Simulation summary

When a (010)-oriented surface of Ba2SiO2S2 [P21/m, No. 11] (film thickness 12.1 Å) is calculated with r2SCAN+D4, the surface energy per unit area is 0.60 J/m^2.